DFT results

Compound  Symmetry  System  Method  Remark  Work function [eV]  lab value
zirconium titanium nitride (ZrTiN)  Pmn2_1  (100) surface plane, 7.8 Å film  LDA  -  3.33  -
WMo2  Fmmm  (001) surface, 13.3 Å film  PBE  -  4.54  -
niobium boride (NbB)  -  (001)-oriented film, about 8 Å thick, with Mo for the outermost Nb  PBE  -  4.05  -
intermetallic Fe2CoPd  P4/mmm  (110) surface plane, 5.8 Å film  LDA  -  4.92  -
zirconium titanium nitride (ZrTiN2)  R-3m  (11-20) surface plane, 4.7 Å film  PBEsol  -  3.09  -
Cr2VSeSTe4  -  neutral Te antisite on the Cr site (6-fold site) in a sheet, 27-atom cell  PBEsol  not the ground state; doubtful  4.80  -
Ni  -  (111) surface plane, 4.0 Å film  PBE  -  4.94  work function 5.22 eV (fcc, single crystal, (111) face, thermionic emission)
titanium copper antimonide (TiCuSb)  P6_3/mmc  (11-20) surface plane, 9.0 Å film  WC  -  4.28  -